Calculations on V3AsTe3 (P63/m) with DFT-r2SCAN yield a largest sphere-integrated spin magnetic moment of 1.66 Bohr magnetons.